{"formula": "cubic O3Sc2", "case": "interstitial Pd, Δμ_i = 0 for all elements, relative to the elemental phases", "xc": "rev-vdW-DF2 with HSE06 band edges", "remark": "a lower state may be missing; not checked against measurements", "ΔH_f (E_F = E_VBM + E_g/2) [eV]": 4.47, "favoured charge state with the Fermi energy at the middle of the band gap [e]": 0.00}